First-principles data

| Compound | Space group | Method | Frequency of the highest polar LO mode [cm^-1] |
|---|---|---|---|
| FePO4·H2O | C2/c | r2SCAN+U and HSE06 | 2978 |
| Nb2FePtSn2 | I-42d | r2SCAN | 312 |
| MnSnS4 | P2/m | r2SCAN+rVV10 and HSE06 | 365 |
| CaBi2O6 | P-31m | r2SCAN | 595 |
| KNaGdTaO5 | P4/nmm | r2SCAN and HSE06 | 845 |
| ZnTeO4 | Pnc2 | r2SCAN | 794 |
| Ag(C2H6N2S)(CN) | P-1 | r2SCAN and r2SCAN+rVV10 | 3483 |
| TbWO4Br | P-1 | r2SCAN | 997 |
| ScPSe2S2 | P-1 | r2SCAN and r2SCAN+rVV10 | 551 |
| Ba4Hf3S10 | I4/mmm | r2SCAN and r2SCAN+rVV10 | 421 |
| Hg3ZnS4 | P-43m | r2SCAN and r2SCAN+rVV10 | 294 |
| pyrochlore Mn2In2O7 | - | r2SCAN+U and HSE06 | 734 |
| Sb2SeS2 | C2/m | r2SCAN and r2SCAN+rVV10 | 317 |
| CdSiAsP | Cc | r2SCAN | 490 |
| Bi4SnSe7 | P-3m1 | r2SCAN and r2SCAN+rVV10 | 179 |
| α-MnB2O4 | - | r2SCAN+U and HSE06 | 1212 |
| TlSmTe2 | R-3m | r2SCAN and r2SCAN+rVV10 | 161 |
| K2(OH)Br | P21/m | r2SCAN | 3763 |
| FeC6N6H4 | P21/c | r2SCAN and r2SCAN+rVV10 | 3232 |
| La2TiVO6 | P21/c | r2SCAN+U and HSE06 | 662 |
| MgGe(BO3)2 | R-3 | r2SCAN | 1431 |
| WF5 (tungsten pentafluoride) | C2/c | r2SCAN+U+rVV10 and HSE06 | 748 |
| trigonal Te | P3121 | r2SCAN and r2SCAN+rVV10 | 138 |
| AgCoF3 | R-3c | r2SCAN+U and HSE06 | 501 |